Simulation summary

Q: What does r²SCAN+rVV10 give for the (101) facet of Mg3TeSe2 [Cc]?
A: The surface energy is 0.56 J/m2.

Q: What does r2SCAN meta-GGA give for the (10-10) facet of AlBPN [P3m1]?
A: The surface energy is 1.29 J/m2.

Task: estimate the r2SCAN meta-GGA result for the (11-20) facet of aluminum antimonide (AlSb) [P63mc].
Answer: surface energy 0.61 J/m2

Task: estimate the r2SCAN meta-GGA result for the (011) facet of Hg2Pd9Ca [Fmmm].
Answer: surface energy 1.14 J/m2